Task: estimate the LDA+SOC result for tetragonal Ni3Au2Zn3 [#115].
Answer: density of states N(E) averaged over approximately E_F ± 0.2 eV 0.423 states/eV per atom

Q: What does optPBE-vdW give for tetragonal NbCo3 [#139]?
A: The density of states N(E) averaged over approximately E_F ± 0.2 eV is 1.132 states/eV per atom, the average v_F is 2.418 10⁵ m/s, the spin polarisation of the electronic states near the Fermi level is -19.12 %, the maximum atom-resolved spin moment is 0.837 μ_B, the magnetocrystalline anisotropy energy (MAE, easy axis positive) is 0.033 meV/atom and the magnetocrystalline anisotropy energy per unit volume (positive values favor an easy axis) is 0.451 MJ/m³.

Q: What does rVV10 give for tetragonal ordered Sn0.75Si0.25 [#122] (remark: doubtful: the k-mesh, or the interpolation on it, may be too coarse)?
A: The density of states N(E) averaged over approximately E_F ± 0.2 eV is 0.525 states/eV per atom.

Q: What does HSE06 hybrid DFT give for trigonal AuIn2SnBi [#156] (+1.5% (0001) biaxial strain)?
A: The density of states N(E) averaged over approximately E_F ± 0.2 eV is 0.367 states/eV per atom.

Q: What does HSE06 hybrid DFT give for trigonal Sn2PtTe6 [#164]?
A: The density of states N(E) averaged over approximately E_F ± 0.2 eV is 0.225 states/eV per atom.

Q: What does HSE06 hybrid DFT give for tetragonal LaFeSi [#129] (+3% biaxial strain in (100), no Poisson relaxation)?
A: The density of states N(E) averaged over approximately E_F ± 0.2 eV is 0.753 states/eV per atom, the ΔE vs. the undeformed cell is 14.31 meV/atom and the average in-plane normal stress (+ tensile, − compressive) is 3.529 GPa.

Task: estimate the OFR2 result for cubic AuGeSb [#216].
Answer: density of states N(E) averaged over approximately E_F ± 0.2 eV 0.268 states/eV per atom and average v_F 7.583 10⁵ m/s

Task: estimate the r2SCAN meta-GGA result for CaLa2CoBi [Imma].
Answer: density of states N(E) averaged over approximately E_F ± 0.2 eV 0.603 states/eV per atom